Formula & Case & Method & Remark & Segregation energy at the most stable site, relative to a substitutional site in bulk Cu (negative = favorable segregation) [eV] \\
\hline
fcc Cu Σ3(111)[1$\bar{1}$0] symmetrical tilt grain boundary with Sb solute & one solute atom per 0.66 nm² & RPBE & the same calculation in r2SCAN missed its lab check & 0.01 \\